DFT results

cubic Ca-Mg-Ir compound Ca6Mg2Ir [Fm-3m] / DFT-r2SCAN / average QTAIM charge of Ca 1.11 e / average QTAIM charge of Mg -1.56 e / average QTAIM charge of Ir -2.82 e